Computed values

PET-OMat-S (machine-learned potential) run on AlB2N2P (I-4m2, tetragonal) finished: V/N = 9.5 Å^3/atom